First-principles data

[RPBE on rescaled rev-vdW-DF2 geometries] outward migration of nitrogen at the Mo(321) stepped surface, 10.8 N/nm² adlayer (6 per cell), initial state: weakest-bound atom at its most stable site up to 2.15 Å deep, final state: at its most stable surface site, others adsorbed throughout (remark: not checked against measurements; metastable, as a structure with another adatom moved lies lower; a whole plane shifted sideways, so it may depend on the slab's size): effective barrier for the overall process, ZPE not included = 1.25 eV
[r2SCAN on HSE06 geometries] 4H-SiC, Si-site Al paired with Si-site Al, 4H, 0 charge state, spin-1, both quasi-cubic Si sites, approximate Cs symmetry (remark: such values missed their lab check; the ground state is unsure; probably depends on the cell's size; not corrected for spin contamination; values under 150 MHz may be the supercell's): electron spin dipole-dipole part of the fine-structure parameter D = 1285 MHz, spin-spin ZFS parameter abs(ESS) = 82 MHz
[r2SCAN with HSE06 band edges] rhombohedral LaAlO3, O-site F, using elemental reference phases for the atomic chemical potentials (remark: not checked against measurements): formation energy ΔEf with the Fermi level at the center of the bandgap = -0.86 eV, energetically most favorable charge state, Fermi level halfway between VBM and CBM = 1 e
[RPBE//rev-vdW-DF2] CCCH2CH2CH(O)CO(ads) → CCCH2CH2CH(C)O(ads) + O(ads) on the Ir(100) surface (remark: not checked against measurements): reaction energy at infinite separation of the adsorbed species = 0.17 eV
[r²SCAN] sinoite (Si2N2O), Si-site P, μ_tot(q = -1) = 0 μB, μ_tot(q = -2) = 1 μB (remark: it has rearranged away from the named sites; one charge is never the lowest (negative U); this method missed its lab check): E(-/2-) - E_VBM = 5.56 eV, E_CBM - E(-/2-) = 0.07 eV
[GGA-PBEsol] NbOI2-type NbOF2 monolayer, coherent switching, fixed cell (remark: not checked against measurements): polarisation switching barrier = 4.93 meV per 8-atom cell
[rev-vdW-DF2 on r2SCAN+rVV10 geometries] amorphous SiO2 of ordinary density, built by bond switching, reaction Si-O + HCl → Si-Cl + H-O of one molecule with one Si-O bond, at one 1.62 Å bond picked as typical, with the attacked Si bonded to 4 O, and the leaving O to 2 Si at an angle of 127° to the bond (remark: barely checked against measurements; the glass is a bond-switching model; probably about 0.2 eV too low, to judge by coupled cluster on molecules; the highest of 2 saddles): TS energy (relative to the isolated molecule and bare glass) = 1.94 eV, activation energy relative to the molecule's lowest-energy state next to the bond = 2.20 eV
[rev-vdW-DF2//r2SCAN+rVV10] initially bare GaAs(110), after adsorbing 4.4 Br per nm², reaction Br(g) → Br(surface), 1.35 nm² cell (remark: r2SCAN+rVV10 missed its lab check on metals; a rebuilt layer, which a real surface needn't reach): average reaction energy from zero to this coverage = -2.75 eV